crystal  symmetry  functional  result
Rb2CsI3  #164  r²SCAN+rVV10  m*_DOS (electrons) 0.34 m₀; Nc at room temperature 5.1e+18 per cm³; splitting between the lowest and second-lowest conduction bands 1.09 eV; effective mass of a hole (m*h) 2.7 m₀; density of states effective mass of holes 4.7 m₀; valence-band effective DOS at room temperature 2.5e+20 per cm³
Ba2SiAs2  #14  r²SCAN+rVV10  m*_DOS (electrons) 0.78 m₀; Nc at room temperature 1.7e+19 per cm³; splitting between the lowest and second-lowest conduction bands 0.30 eV; effective mass of a hole (m*h) 0.65 m₀; density of states effective mass of holes 0.60 m₀; valence-band effective DOS at room temperature 1.2e+19 per cm³
NaBa2AlP3  C2/m  r²SCAN+rVV10  m*_DOS (electrons) 0.78 m₀; Nc at room temperature 1.7e+19 per cm³; splitting between the lowest and second-lowest conduction bands 0.61 eV; effective mass of a hole (m*h) 0.54 m₀; density of states effective mass of holes 1.1 m₀; valence-band effective DOS at room temperature 2.8e+19 per cm³
RbBrCl4  #2  r²SCAN+rVV10  m*_DOS (electrons) 4.1 m₀; Nc at room temperature 2.1e+20 per cm³; splitting between the lowest and second-lowest conduction bands 0.28 eV; effective mass of a hole (m*h) 7.8 m₀; density of states effective mass of holes 11 m₀; valence-band effective DOS at room temperature 9.4e+20 per cm³
Ca2Ta2O7  Cmcm  r²SCAN  m*_DOS (electrons) 0.85 m₀; Nc at room temperature 2e+19 per cm³; splitting between the lowest and second-lowest conduction bands 0.36 eV; effective mass of a hole (m*h) 3.2 m₀; density of states effective mass of holes 7.6 m₀; valence-band effective DOS at room temperature 5.2e+20 per cm³
C32H30O8S2  #2  r²SCAN+rVV10  m*_DOS (electrons) 5.1 m₀; Nc at room temperature 2.9e+20 per cm³; splitting between the lowest and second-lowest conduction bands 1.54 eV; effective mass of a hole (m*h) 6.3 m₀; density of states effective mass of holes 6.3 m₀; valence-band effective DOS at room temperature 4e+20 per cm³
ErSm2Tl3Se6  #12  r²SCAN+rVV10  m*_DOS (electrons) 3.3 m₀; Nc at room temperature 1.5e+20 per cm³; splitting between the lowest and second-lowest conduction bands 0.16 eV; effective mass of a hole (m*h) 0.28 m₀; density of states effective mass of holes 0.30 m₀; valence-band effective DOS at room temperature 4.1e+18 per cm³
Y3Ti4O12  Pnma  r²SCAN+U  m*_DOS (electrons) 3.8 m₀; Nc at room temperature 1.9e+20 per cm³; energy offset of the next same-spin conduction band 0.00 eV; effective mass of a hole (m*h) 48 m₀; density of states effective mass of holes 17 m₀; valence-band effective DOS at room temperature 1.7e+21 per cm³
Cu2UO10P2  #12  r²SCAN  m*_DOS (electrons) 12 m₀; Nc at room temperature 1.1e+21 per cm³; energy offset of the next same-spin conduction band 0.00 eV; effective mass of a hole (m*h) 7.4 m₀; density of states effective mass of holes 8.7 m₀; valence-band effective DOS at room temperature 6.5e+20 per cm³
Na2Mn2(C2O4)3·2H2O  #14  r²SCAN+U+rVV10  m*_DOS (electrons) 19 m₀; Nc at room temperature 2.1e+21 per cm³; energy offset of the next same-spin conduction band 0.00 eV; density of states effective mass of holes 20 m₀; valence-band effective DOS at room temperature 2.3e+21 per cm³; VB1–VB2 splitting in the spin channel of the VBM 0.00 eV
BeLi2SiO4  #7  r²SCAN  m*_DOS (electrons) 0.57 m₀; Nc at room temperature 1.1e+19 per cm³; splitting between the lowest and second-lowest conduction bands 2.51 eV; effective mass of a hole (m*h) 3.6 m₀; density of states effective mass of holes 4.0 m₀; valence-band effective DOS at room temperature 2e+20 per cm³
FeNaK2O3  #67  r²SCAN+U  m*_DOS (electrons) 0.60 m₀; Nc at room temperature 1.2e+19 per cm³; energy offset of the next same-spin conduction band 0.27 eV; effective mass of a hole (m*h) 16 m₀; density of states effective mass of holes 13 m₀; valence-band effective DOS at room temperature 1.2e+21 per cm³